Calculated properties

Task: estimate the PBEsol result for B1 scandium monoantimonide.
Answer: ρ_calc 5.669 g/cm³, average nearest-neighbour interatomic distance 2.901 Å, unit cell dimension a 5.802 Å and average distance from the Sb site to its 6 nearest neighbors 2.901 Å
In experiments on it, a = 5.852 Å (NaCl type).

Q: What does PBE give for fluorite-type PtSn2?
A: The ΔEf is -0.45 eV per atom.

Task: estimate the PBE result for VMnB4 (space group Pmmm) (+2.4% biaxial strain in the (100) plane).
Answer: electronic density of states near the Fermi level (within about 0.2 eV) 0.469 states/eV per atom, spin polarisation of the electronic states near the Fermi level 12.45 %, largest on-site spin moment 1.827 μB, strain energy Es 15.61 meV atom⁻¹ and average in-plane normal stress (+ tensile, − compressive) 13.09 GPa

Task: estimate the PBEsol result for CrRuAs2 (space group Pmc2_1) (on the lattice of CrFeAs2).
Answer: net magnetic moment μ 0.46 μB per atom